Computed values

a learned potential predicts that CsYTe4 (P4/nbm) (pair: Cs Y) has a minimum MLIP antisite pair formation energy (cells relaxed with the MLIP, not with DFT) of 4.54 eV and a lowest alternative site-ordering energy with the crystal as zero, by MLIP on cells optimised with the MLIP and not DFT (smallest cells, or any cell when clearly below zero) of 47 meV atom⁻¹. a learned potential predicts that CrGaK3N4 (Pnna, orthorhombic) (pair: Cr Ga) has a minimum MLIP antisite pair formation energy (cells relaxed with the MLIP, not with DFT) of 0.88 eV and a lowest alternative site-ordering energy with the crystal as zero, by MLIP on cells optimised with the MLIP and not DFT (smallest cells, or any cell when clearly below zero) of 5 meV atom⁻¹. a learned potential predicts that B2Co5FeHf2 (P4/mbm, tetragonal) (pair: Fe Hf) has a minimum MLIP antisite pair formation energy (cells relaxed with the MLIP, not with DFT) of 1.23 eV and a lowest alternative site-ordering energy with the crystal as zero, by MLIP on cells optimised with the MLIP and not DFT (smallest cells, or any cell when clearly below zero) of 63 meV atom⁻¹. a learned potential gives Rb2S4Se (C2, monoclinic) (pair: S Se) a minimum MLIP antisite pair formation energy (cells relaxed with the MLIP, not with DFT) of -0.08 eV and a lowest alternative site-ordering energy with the crystal as zero, by MLIP on cells optimised with the MLIP and not DFT (smallest cells, or any cell when clearly below zero) of -4 meV atom⁻¹.